First-principles data

Formula & Space group & Case & Method & Remark & Result \\
\hline
the first transition state in the aqueous cleavage of the Sn-O bond of Sn(OH)3-OSn(OH)3 (a cluster model of SnO2) by acetic acid & - & 3 further explicit waters, etchant at 1 mol/L, a path on which the metal first binds the new group; at this point: Sn-O forms & ωB97M-V/SMD//B3LYP-D4 & - & Sn-O Wiberg bond order (forming bond) 0.11 \\
single F-for-O substitution in an amorphous oxide with cation composition In:Ga:Zn = 5:1:3 & - & O site with d(O–Zn) = 2.06 Å and d(O–In) = 2.09, 2.12, 2.46 Å in the defect-free cell & DD-PBE0 & a learned potential made the glass; not checked against measurements; one site in one model & Fermi level, counted upwards from the conduction band minimum, at which the ion takes two electrons and parts into a neutral O vacancy and a distant ion (charge +1) 0.66 eV \\
4H-SiC & - & B_Si center, at the h site of Si, total magnetic moment 1 μ_B for q = 0 and 0 μ_B for q = -1 & HISS & the carrier changes its orbital on the way; from an extrapolated curve; such barriers missed their lab check, and real ones can be far lower & Marcus capture barrier (electron capture at charge 0) 0.68 eV; Marcus capture barrier (hole capture at charge -1) 0.06 eV \\
amorphous Ga-Zn mixed oxide with a molar Ga-to-Zn ratio of 5:1 & - & O atom (of a hydroxyl; neighbours Ga at 1.96 Å (which has 5 O), Ga at 1.97 Å (5 O); H at 1.005 Å; 1.01 Å from the defect) at interstitial H (charge +1; as a hydroxyl; nearest metals Ga at 2.3 Å, Ga at 2.4 Å, Ga at 2.5 Å, Ga at 2.6 Å and Ga at 3.4 Å), 1 eV broadening applied, energy calibrant: measured ZnO peak & r²SCAN with half a core hole & not checked against measurements; a learned potential made the glass; includes a lasting rearrangement of the glass & peak cross-section of the O K-edge absorption (1st of 3 peaks) 0.94 Mb; peak cross-section of the O K-edge absorption (2nd of 3 peaks) 1.04 Mb; peak cross-section of the O K-edge absorption (3rd of 3 peaks) 1.13 Mb \\
H-terminated Ge(111) (one H per surface Ge atom) & - & band of the symmetric C-H stretch of CH3 bonded to N (6 modes per cell) at the reacting site after the step Ge-H* + Hf(NMe2)4 → Ge-Hf(NMe2)3* + HNMe2, cell covering 1.2 square nanometres & r²SCAN+rVV10 & the product may have lower forms & harmonic wavenumber (intensity-weighted mean) 2952 cm-1; anharmonic wavenumber (Morse estimate) 2822 cm-1; harmonic wavenumber with D in place of H 2121 cm-1 \\
amorphous Ru37Ta37N26 with one Ru atom replaced by In & - & average over sites & r2SCAN meta-GGA & a learned potential made the glass & Bader charge of In 0.16 e; Bader volume of In 16.5 Å³; magnetic moment of In 0 μB; distance from In to its nearest atom 2.67 Å \\
H interstitial near the SiO2/GaN(1-100) interface & - & z = 0.1 Å into a-SiO2 (z = 0 at interface 1), nearest bonded atoms 1 O at q = +1 and 1 Si at q = -1 & TASK & one site in one model; a metastable level in HSE06; the H stays a proton, with its electrons on the stack's own atoms; its depth differs with its charge; the same calculation in HSE06 missed its lab check & transition level above valence band of GaN (+1/0) 2.98 eV \\
zinc blende GaP & - & As_Ga center, spin magnetic moments of 0 and 1 μB in charge states 0 and -1, respectively & r2SCAN meta-GGA & from an extrapolated curve; such values missed their lab check & relaxation energy (charge -1, from the geometry of charge 0) 0.38 eV; Huang Rhys factor (charge -1, from the geometry of charge 0) 40 \\
zinc blende AlP & - & I_P center & r²SCAN with HSE06 band edges & a charge may not be stable & transition level above valence band (+2/+1) 1.89 eV; transition level below conduction band (+2/+1) 0.39 eV; transition level above valence band (+1/0) 2.13 eV; transition level below conduction band (+1/0) 0.15 eV \\
O3 on the bare ruthenium (10-10) surface & - & molecularly adsorbed at 1.09 per nm² & rev-vdW-DF2 & the same calculation in r2SCAN+rVV10 missed its lab check; at best metastable, as a reacted form is lower in r2SCAN+rVV10 & adsorption energy (negative if bound) -3.86 eV \\
intermetallic Mo3Al & Pm-3n, #223 & vacancy-mediated migration of Co, occupying the Mo lattice site, associated with a missing Mo atom & optB86b-vdW on r²SCAN geometries & not checked against measurements & solute-vacancy binding energy (positive if they attract) 0.42 eV \\
α-cristobalite SiO2(101) with single silanols (one OH per surface Si) at 4.9 per nm² & - & reaction O-Y(C5H5)2* + O3 → O-Y(C5H5)(C5H5O3)* (oxidant's insertion; following O-H* + YCp3 → O-Y(C5H5)2* + CpH; the grafted Y is bonded to one O and one OH of the surface), cell cross-section 1.63 nm² parallel to the surface & transition-state theory on HSE06-D3(BJ)//r²SCAN+rVV10 & not checked against measurements; one determinant describes ozone poorly & log10 of the rate of crossing the barrier in s⁻¹ (from the gas at 1 Torr, per free site, 100 °C) 0.9; log10 of the rate of crossing the barrier in s⁻¹ (from the gas at 1 Torr, per free site, 200 °C) 0.9; log10 of the rate of crossing the barrier in s⁻¹ (from the gas at 1 Torr, per free site, 300 °C) 0.9; log10 of the rate of crossing the barrier in s⁻¹ (from the gas at 1 Torr, per free site, 400 °C) 1.0 \\
(0001) face of beta-Si3N4 bearing 6.0 NH2 and 6.0 NH species per square nanometre & - & C atom (in a molecule with no bond to the surface; bonded to 3 H and N; one of 8 alike) of intact adsorbed Zr(NMe2)4, surface concentration Γ = 0.67 nm⁻² & r²SCAN+rVV10 & - & shortest bond length C-H 1.09 Å; longest bond length C-H 1.10 Å; bond length C-N 1.45 Å; height above the adsorbate-free surface's top heavy atom 2.4 Å \\
gaseous PbBr & - & name: lead monobromide & binary-encounter-Bethe (BEB) theory on G0W0 levels//ωB97X-D3(BJ) & not checked against measurements; too low, as an outer core shell is left out & electron energy at the peak of the ionization cross section 49 eV \\
bixbyite Y2O3 & - & Ca_Y-H_i complex, charge -1, spin 1/2, on the Y site with 6 O at a mean 2.28 Å, about C1 symmetry, nucleus: Ca with 6 O at 2.36 to 2.38 Å, part of the defect, 4.15 Å from the atom with the most spin & HSE06 hybrid DFT & this charge is never the stable one; the isotropic part lacks core polarization & principal ⁴³Ca hyperfine value (smallest in size) -1.94 MHz; principal ⁴³Ca hyperfine value (middle in size) -1.96 MHz; principal ⁴³Ca hyperfine value (largest in size) -3.47 MHz \\
initially bare Cu(110), then modified (added Br: 11.2 per nm²) & - & recoil ejection of Br from the surface, kick along the outward normal to the Br atom, which has 2 Br-Cu bonds to the surface and is outermost, 0.72 nm² cell at 0 K & r2SCAN meta-GGA & this method missed its lab check on differences between elements' cohesive energies & frozen-atom removal energy (to take neutral Br far away with every atom frozen) 3.70 eV \\
β-Ga2O3 & - & S_O-Vac_Ga complex, 4 O around the Ga site (mean 1.84 Å) and 3 Ga around the O site (mean 1.87 Å), M = 0 μ_B for charge +1, 1 μ_B for charge 0 & HSE06 hybrid DFT & one charge is never the lowest (negative U); the same atoms are lower as another defect; it has rearranged away from the named sites & transition level above valence band (+1/0) 3.76 eV; transition level below conduction band (+1/0) 0.45 eV \\
hydroxylated m-HfO2(-111) with terminal and bridging OH coverages of 2.3 and 2.3 nm⁻² & - & Si atom (bonded to C and 3 Cl, and to O of the surface) of intact adsorbed SiMeCl3, surface concentration Γ = 0.76 nm⁻² & r²SCAN+rVV10 & at best metastable, as a reacted form is lower & bond length Si-C 1.85 Å; shortest bond length Si-Cl 2.14 Å; longest bond length Si-Cl 2.30 Å; bond length Si-O (to the surface) 1.71 Å; height above the adsorbate-free surface's top heavy atom 1.5 Å \\
Si(100)-(2×1), with one F on each dimer atom & - & one impact of a neutral 25 eV Cl atom, incident along the normal, on a line that passes 1.31 Å from Si 2.5 Å below the top and 0.63 Å from Si 3.9 Å below the top, slab at 0 K, at the moment of the greatest force on the projectile & r2SCAN meta-GGA & not checked against measurements; one trajectory, not a mean & potential energy (relative to the slab at rest and the projectile far away) 10.99 eV \\
O interstitial at the Σ27 boundary joining (1 -4 1) and (-11 -4 5) planes of two bcc W grains, asymmetric, misorientation 35.4° & - & ML-potential energy ranking 80 of 88 (1 = lowest energy), solute loading 0.78 atoms per nm² & RPBE & not checked against measurements; it moved off that site as it relaxed & segregation energy from its most stable site in bulk W (negative if bound) -0.88 eV \\
amorphous Ga-Zn oxide (Ga:Zn = 2:1) & - & O atom (bonded to 1 Ga and 2 Zn at 1.81 to 2.03 Å), defect-free, quenched sample 6 & LAK on r²SCAN geometries & such values missed their lab check; a learned potential made the glass & quadrupole coupling C_Q of ¹⁷O 3.79 MHz \\
reaction 2 MoCl4(g) + 8/3 (CH3)2NNH2(g) → Mo2N(s) + 8/3 CH3NCH2(g) + 5/6 N2(g) + 8 HCl(g) & - & - & r²SCAN+rVV10//rev-vdW-DF2 & this method missed its lab check, putting depositions too far uphill & electronic reaction energy 2.51 eV; reaction free energy with each gas at 1 bar (200 °C) -2.90 eV; reaction free energy with each gas at 1 bar (300 °C) -3.81 eV; reaction free energy with each gas at 1 bar (400 °C) -4.73 eV \\
Si3Ge (space group P-4m2) in which Ga replaces 0.521% of the Si atoms (1.9×10²⁰ cm⁻³) & - & chemically ordered alloy, supercell of neutral dopants, mm2 dopant site with 2 Si and 2 Ge nearest neighbors, lattice constants from undoped r2SCAN & r2SCAN meta-GGA & not checked against measurements; another form is close in energy, and other methods may prefer it & mean nearest-neighbor distance of Ga 2.401 Å; shortest nearest-neighbor distance of Ga 2.386 Å; longest nearest-neighbor distance of Ga 2.417 Å; displacement of Ga from the lattice site 0.02 Å; mean nearest-neighbor distance of the replaced atom in the undoped host 2.379 Å; mean linear lattice strain if the cell were freed 0.017 % \\
bixbyite In2O3 & Ia-3, #206 & Bi_In center, charge +1, spin 1/2, on the In site with 6 O at a mean 2.19 Å, about C2 symmetry, nucleus: O with 3 In at 2.17 to 2.26 Å and 1 Bi at 2.23 Å, 2.23 Å from the atom with the most spin, mean of 2 alike & DD-PBE0 on HSE06 geometries & - & isotropic ¹⁷O hyperfine coupling a -51.5 MHz; axial ¹⁷O hyperfine coupling b (A∥ = a + 2b) -17.5 MHz; net spin on the atom (in its Voronoi cell) 0.105 electrons \\
HNMe2 adsorbed on bare Nb(110) & - & coverage 0.81 per nm², intact & vdW-DF2 & - & shortest bond from adsorbate N to surface Nb 2.48 Å \\
monoclinic ZrO2 & P21/c & Zn on Zr's site, charge -2 & PBEsol (partly with r²SCAN force constants) + T-matrix & not checked against measurements; the defect's scattering is probably a little low; a charged defect's resonance can depend on the cell's size; the host's anharmonic force constants fit less well than usual & lowest resonant phonon-scattering frequency (sharp or broad, from the scattering phase shifts) 2.6 THz \\
B4C & Cm & Bi on C's site, on the 2a site with 6 B neighbours at a mean 1.74 Å & HSE06 hybrid DFT & - & distance from the Bi atom to its nearest neighbour, B (charge +1) 1.96 Å; displacement of the Bi atom from the lattice site (charge +1) 0.37 Å; distance from the Bi atom to its nearest neighbour, B (charge -1) 2.01 Å; displacement of the Bi atom from the lattice site (charge -1) 0.44 Å \\
Re(0001) (clean surface) & - & ordered monolayer of the carboxylic acid C5H10O2 (R-COOH → RCOO* + ½ H2, R = butyl), 4.36 molecules per square nanometre, with 2 in the computational cell & rev-vdW-DF2 & - & number of gauche bonds in the tails 0 per cell; mean number of bonds to the surface 2 per molecule; mean bond length from the molecule's O to the surface's Re 2.13 Å \\
ZnInGaO4 & R3m & interstitial F, ordered model, charge -1, no free-carrier scattering, 1e20 defects/cm³, 300 K, relaxation-time approximation & HSE06 (partly with r²SCAN force constants) + T-matrix and Boltzmann transport & the same calculation in r2SCAN missed its lab check on dopants that give free carriers; the defect's scattering is probably a little low; the real, disordered material conducts heat much less well & phonon mean free path (below which 50% of the heat is carried) 200 nm \\
amorphous In-Ga-Zn oxide (In:Ga:Zn = 1:3:2) & - & O atom (of those within 4 Å) whose 1s level changes most at an O vacancy holding one H (charge -1; with two electrons trapped on metals) & r²SCAN ΔSCF & not checked against measurements; a learned potential made the glass; without the cell's charged background, about 0.2 eV higher per unit of positive charge; some sites may ionize in a larger cell; some sites aren't minima in HSE06; some sites include a lasting rearrangement of the glass; most sites are probably less stable than at charge +1 & core-level O 1s binding-energy shift (relative to its element's mean in the defect-free film, mean over the 3 sites where it's bonded to 1 In, 1 Ga and 1 Zn) -0.58 eV \\
non-crystalline In–Ga–Zn oxide with [In]:[Ga]:[Zn] = 1:3:6 & - & H atom (neighbours Zn at 1.63 Å (which has 3 O), Zn at 1.70 Å (3 O); nearest O at 2.79 and 2.89 Å) at an O vacancy holding one H (charge 0; as H on metal; the missing O was bonded to 4 Zn; nearest metals Zn at 1.8 Å, Zn at 2.2 Å, Zn at 2.8 Å, Zn at 2.9 Å and In at 3.4 Å) & r2SCAN meta-GGA & a learned potential made the glass; it may ionize in a larger cell; this form is never the stable one in HSE06 & net s spin on the atom (in its PAW sphere) 0.004 electrons \\
•Si(Si)_3 with added OH near the interface between HfSiO4 and Si(001) & - & 0.7 Å inside the Si from interface 1, where its top (001) surface meets HfSiO4 & HISS & one site in one model; the site was built around H, so may be tight; a lower structure may be missing; its depth differs with its charge; not checked against measurements & passivation reaction energy (negative if exothermic) exchanging atoms with O2 molecules and H2 molecules (Fermi level at mid-gap of Si) -4.35 eV; passivation reaction energy (negative if exothermic) from H2O, releasing 1/2 H2 (Fermi level at mid-gap of Si) -1.59 eV \\